gas-phase CF2BrCF2Br fragmenting into CF2BrCF2 and atomic bromine (parent molecule: 1,2-dibromotetrafluoroethane) was studied in ωB97M-V//ωB97X-D3(BJ) (remark: not checked against measurements), where its BDE at 0 K equals 2.82 eV.
Within CCSD(T)//ωB97X-D3(BJ), the gas-phase dissociation InH(OiPr) → InH + OiPr (remark: not checked against measurements) is found to have a BDE at 0 K of 1.94 eV.
the loss of one Se atom from Se(SiH3) to give SiH3 in the gas phase was studied in CCSD(T)//ωB97X-D3(BJ) (remark: not checked against measurements), where its BDE at 0 K equals 3.08 eV.
gas-phase CF3OO fragmenting into CF3O and atomic oxygen (parent molecule: trifluoromethylperoxyl radical) was studied in CCSD(T)//ωB97X-D3(BJ) (remark: not checked against measurements), where its BDE at 0 K equals 2.53 eV.
the gas-phase dissociation AgCp → Ag + Cp was studied in CCSD(T)//ωB97X-D3(BJ) (remark: not checked against measurements), where its BDE at 0 K equals 1.58 eV.
the gas-phase dissociation Rh(cod) → Rh + cod (cod: 1,5-cyclooctadiene) was studied in ωB97M-V//ωB97X-D3(BJ) (remark: not checked against measurements; a ground state's spin is unsure; an atom's spin-orbit lowering may be too small), where its BDE at 0 K equals 2.75 eV.
Within r2SCAN-D4//ωB97X-D3(BJ), the gas-phase dissociation iPr-amd → (CH3)2CHNC(CH3)N + iPr (parent molecule: the neutral radical of the N,N'-diisopropylacetamidinato ligand) (remark: not checked against measurements) is found to have a BDE at 0 K of 2.83 eV.
Within r2SCAN-D4//ωB97X-D3(BJ), the gas-phase dissociation Sn(OH)(OiPr) → Sn(OiPr) + OH (remark: not checked against measurements) is found to have a BDE at 0 K of 4.03 eV.
the gas-phase dissociation Ti(OiPr)3 → Ti(OiPr)2 + OiPr was studied in r2SCAN-D4//ωB97X-D3(BJ) (remark: not checked against measurements), where its BDE at 0 K equals 4.66 eV.
Within CCSD(T)//ωB97X-D3(BJ), gas-phase SiH3(NCO) fragmenting into SiH2(NCO) and atomic hydrogen (remark: not checked against measurements) is found to have a BDE at 0 K of 3.93 eV.
Within PBE0-D3(BJ)//ωB97X-D3(BJ), the gas-phase dissociation B(OEt) → B + OEt (remark: not checked against measurements; a structure keeps a stray imaginary mode) is found to have a BDE at 0 K of 6.09 eV.
the gas-phase dissociation TiCpCl → TiCp + Cl was studied in ωB97M-V//ωB97X-D3(BJ) (remark: not checked against measurements; a ground state's spin is unsure), where its BDE at 0 K equals 5.54 eV.
the gas-phase dissociation ZnCl(dmp) → Zn(dmp) + Cl (dmp: 3-dimethylaminopropyl) was studied in ωB97M-V//ωB97X-D3(BJ) (remark: not checked against measurements), where its BDE at 0 K equals 4.95 eV.
the gas-phase dissociation Y(SMe)3 → Y(SMe)2 + SMe was studied in r2SCAN-D4//ωB97X-D3(BJ) (remark: not checked against measurements), where its BDE at 0 K equals 3.79 eV.
gas-phase GaBr3(CO) fragmenting into GaBr2(CO) and atomic bromine was studied in CCSD(T)//ωB97X-D3(BJ) (remark: not checked against measurements), where its BDE at 0 K equals 3.64 eV.
Within PBE0-D3(BJ)//ωB97X-D3(BJ), the gas-phase dissociation HfCl3(Me-amd) → HfCl3 + Me-amd (Me-amd: N,N'-dimethylacetamidinato) (remark: not checked against measurements) is found to have a BDE at 0 K of 5.05 eV.
the gas-phase dissociation GeH2(SMe2) → GeH2 + Me2S was studied in r2SCAN-D4//ωB97X-D3(BJ) (remark: not checked against measurements), where its BDE at 0 K equals 1.16 eV.
the gas-phase dissociation HfCl3(NSi2H6) → HfCl2(NSi2H6) + Cl was studied in B2GP-PLYP-D3(BJ)//ωB97X-D3(BJ) (remark: not checked against measurements), where its BDE at 0 K equals 5.34 eV.
the gas-phase dissociation Mo(NH2)3 → Mo(NH2)2 + NH2 was studied in ωB97M-V//ωB97X-D3(BJ) (remark: not checked against measurements), where its BDE at 0 K equals 3.61 eV.
Within r2SCAN-D4//ωB97X-D3(BJ), the gas-phase dissociation Nb(OMe)3 → Nb(OMe)2 + OCH3 (remark: not checked against measurements) is found to have a BDE at 0 K of 3.76 eV.
gas-phase C2F5CN fragmenting into CF2CF2CN and atomic fluorine (parent molecule: pentafluoropropionitrile) was studied in r2SCAN-D4//ωB97X-D3(BJ) (remark: not checked against measurements), where its BDE at 0 K equals 5.16 eV.
Within CCSD(T)//ωB97X-D3(BJ), gas-phase WFCl fragmenting into WF and atomic chlorine (remark: not checked against measurements; includes a large, rough spin-orbit shift; a ground state's spin is unsure) is found to have a BDE at 0 K of 4.82 eV.
the gas-phase dissociation Ir(acac)(CO)2 → Ir(acac)(CO) + CO (acac: acetylacetonato) was studied in ωB97M-V//ωB97X-D3(BJ) (remark: not checked against measurements; far from the other functionals), where its BDE at 0 K equals 2.82 eV.
Within B2GP-PLYP-D3(BJ)//ωB97X-D3(BJ), the gas-phase dissociation ReO(OH) → ReO + OH (remark: not checked against measurements; a ground state's spin is unsure; lacks the spin-orbit correction) is found to have a BDE at 0 K of 5.10 eV.